r2SCAN meta-GGA run on La2Cu2Zn3 (C2/m, No. 12) finished: zz component of the La electric-field-gradient tensor in its principal axis system = 15.0 ×10²¹ V/m², asymmetry parameter of the electric field gradient at La = 0.37, magnitude of CQ(La) = 74.9 MHz, highest zero-field quadrupole resonance frequency of the La nuclei = 15.8 MHz, zz component of the Cu electric-field-gradient tensor in its principal axis system = 4.23 ×10²¹ V/m², asymmetry parameter of the electric field gradient at Cu = 0.28
r2SCAN meta-GGA run on Mg4PdGa (I422, No. 97) finished: zz component of the Mg electric-field-gradient tensor in its principal axis system = -1.27 ×10²¹ V/m², asymmetry parameter of the electric field gradient at Mg = 0.89, magnitude of CQ(Mg) = 6.11 MHz, highest zero-field quadrupole resonance frequency of the Mg nuclei = 1.65 MHz, zz component of the Pd electric-field-gradient tensor in its principal axis system = -3.11 ×10²¹ V/m², asymmetry parameter of the electric field gradient at Pd = 0.00
r2SCAN+rVV10 run on Ba3TaP4 (Pnma) finished: zz component of the Ta electric-field-gradient tensor in its principal axis system = 13.2 ×10²¹ V/m², asymmetry parameter of the electric field gradient at Ta = 0.61, magnitude of CQ(Ta) = 1008 MHz, highest zero-field quadrupole resonance frequency of the Ta nuclei = 208 MHz
r2SCAN meta-GGA run on Ti6Pt7Ga16 (Fm-3m, No. 225) finished: zz component of the Ti electric-field-gradient tensor in its principal axis system = 1.84 ×10²¹ V/m², asymmetry parameter of the electric field gradient at Ti = 0.00, magnitude of CQ(Ti) = 11.0 MHz, highest zero-field quadrupole resonance frequency of the Ti nuclei = 2.35 MHz